Simulation summary

* tetragonal V₃As₂O₉ in P4bm, No. 100, double counting: following, kelvin: 600: r2SCAN+DMFT at 600 K magnetic-ion contribution to the states at the poorer edge of the DMFT gap (0 if there is no gap or a wide band sets it) 80 %
* cubic Rh₂FeGa in Fm3̄m, No. 225, double counting: fixed, kelvin: 600: r2SCAN+DMFT at 600 K with a fixed double counting magnetic-ion contribution to the states at the poorer edge of the DMFT gap (0 if there is no gap or a wide band sets it) 0.00 %
* VO in Pmmn, double counting: following, kelvin: 600: PBEsol+DMFT at 600 K magnetic-ion contribution to the states at the poorer edge of the DMFT gap (0 if there is no gap or a wide band sets it) 91 %
* monoclinic AgCu₂O₄ in C2/m, No. 12, double counting: following, kelvin: 600: r2SCAN+DMFT at 600 K magnetic-ion contribution to the states at the poorer edge of the DMFT gap (0 if there is no gap or a wide band sets it) 0.00 %
* L10 iron platinum, double counting: fixed, kelvin: 600: r2SCAN+DMFT at 600 K with a fixed double counting magnetic-ion contribution to the states at the poorer edge of the DMFT gap (0 if there is no gap or a wide band sets it) 0.00 %
* Co2VGa in Fm-3m, double counting: fixed, kelvin: 600: r2SCAN+DMFT at 600 K with a fixed double counting magnetic-ion contribution to the states at the poorer edge of the DMFT gap (0 if there is no gap or a wide band sets it) 0.00 %
* cubic ZrCo₄Sn in F4̄3m, No. 216, double counting: fixed, kelvin: 600: r2SCAN+DMFT at 600 K with a fixed double counting magnetic-ion contribution to the states at the poorer edge of the DMFT gap (0 if there is no gap or a wide band sets it) 0.00 %
* tetragonal Zr₂FeCo₅B₂ in P4/mbm, No. 127, double counting: fixed, kelvin: 600: r2SCAN+DMFT at 600 K with a fixed double counting magnetic-ion contribution to the states at the poorer edge of the DMFT gap (0 if there is no gap or a wide band sets it) 0.00 %